Calculated properties

BEEF-vdW on rev-vdW-DF2 geometries run on clean Ag(111), ordered monolayer of the carboxylic acid C13H23F3O2 (R-COOH → RCOO* + ½ H2, R = 12,12,12-trifluorododecyl), 4.63 molecules per nm², 1 per cell (remark: not checked against measurements) finished: average reaction energy per adsorbate (uncoated surface and gas as reference, negative = favourable) = -0.75 eV, work function Φ of the uncoated substrate = 4.65 eV
r²SCAN+rVV10 on rev-vdW-DF2 geometries run on bare anatase TiO2(101), ordered monolayer of the carboxylic acid C13H23F3O2 (R-COOH → RCOO* + H*, R = 12,12,12-trifluorododecyl, H* on a surface anion), 3.45 molecules per nm², 2 per cell (remark: not checked against measurements) finished: average reaction energy per adsorbate (uncoated surface and gas as reference, negative = favourable) = -2.41 eV
BEEF-vdW on rev-vdW-DF2 geometries run on bare RuAl(110), ordered monolayer of the amine C10H6F17N (R-NH2 → RNH2*, R = 1H,1H,2H,2H-perfluorodecyl), 2.28 molecules per nm², 2 per cell (remark: not checked against measurements; r2SCAN+rVV10's magnetism here may be an artefact) finished: average reaction energy per adsorbate (uncoated surface and gas as reference, negative = favourable) = -1.60 eV, work function Φ of the uncoated substrate = 4.92 eV